Formula	Symmetry	System	Functional	Result
GeSb2Te4	R-3m	neutral Te-on-Sb antisite, 28-atom cell	DFT (r2SCAN)	density of states N(E) averaged over approximately EF ± 0.4 eV 0.412 states/eV per atom
InGaNAs	P3m1, #156	-	DFT-PBEsol	a-axis lattice constant 3.623 angstrom; unit cell dimension c 6.578 angstrom; mass density 6.074 g/cm^3; mean nearest-neighbour (NN) spacing 2.239 angstrom; minimum distance between any two atoms 2.141 angstrom